Simulation summary

## BaSrAgAuO4 [P-1]
HSE06 results
CBM effective mass: 0.47 m_0

## Zn₂BeS₃ [Imm2, #44]
TM results
remark: doubtful: the cell isn't fully relaxed
CBM effective mass: 0.40 m_0

## KSnAlF6 [P1]
PBEsol results
CBM effective mass: 0.74 m_0

## Pb2SSe [I-42d]
HSE06 results
remark: doubtful
CBM effective mass: 0.47 m_0

## Be₃Cd₃Se₅Te [P3m1, #156]
r2SCAN results
CBM effective mass: 0.18 m_0

## ordered Ga₀.₈Al₀.₂Sb [I4̄m2, #119]
PBEsol results
remark: doubtful: the gap is so narrow that the bands may be inverted
CBM effective mass: 0.02 m_0

## Ga₂AlCu₃S₆ [C2/m, #12]
LDA+U results
remark: doubtful
CBM effective mass: 0.34 m_0

## ScSbV₂O₈ [P2, #3]
PBEsol results
remark: doubtful
CBM effective mass: 2.47 m_0

## ordered In₀.₄Al₀.₆As₀.₄Sb₀.₆ [Imm2, #44]
AK13 results
CBM effective mass: 0.12 m_0

## AlGaScN₃ [Imm2, #44]
PBEsol results
CBM effective mass: 0.48 m_0

## IrCsTe₂ [P6₃/mmc, #194]
WC results
CBM effective mass: 0.23 m_0

## ordered Si₀.₅Ge₀.₅S₂ [P2₁, #4]
SCAN+rVV10 results
CBM effective mass: 0.93 m_0

## BeGeN₂ [I4̄2d, #122]
r2SCAN results
CBM effective mass: 0.37 m_0

## ordered YIn₁.₅Ga₁.₅N₄ [P3m1, #156]
r2SCAN results
CBM effective mass: 0.16 m_0

## Mg2Zn2SnGeO8 [C2/m]
PBEsol results
CBM effective mass: 0.25 m_0

## ordered Cd₀.₆Mg₀.₄S₀.₂Se₀.₈ [R3m, #160]
HSE06 results
CBM effective mass: 0.17 m_0

## Cu₂MgSiSeTe₃ [Cm, #8]
r2SCAN results
remark: doubtful
CBM effective mass: 0.35 m_0

## ordered YAl₀.₅In₀.₅Br₄ [P1̄, #2]
rVV10 results
remark: doubtful
CBM effective mass: 0.95 m_0

## AsSeBr [P2₁/m, #11]
rev-vdW-DF2 results
CBM effective mass: 0.23 m_0

## Ga4AlBN6 [R3]
PBEsol results
CBM effective mass: 0.25 m_0

## Ni₄ZrHf₂Sb₄ [I4̄2m, #121]
N12 results
CBM effective mass: 1.07 m_0

## InGa3S2Se4 [P1]
r2SCAN results
CBM effective mass: 0.19 m_0

## CsBeAs [P63/mmc]
vdW-DF3-opt1 results
CBM effective mass: 0.29 m_0

## chalcopyrite lithium gallium selenide
PBEsol results
CBM effective mass: 0.23 m_0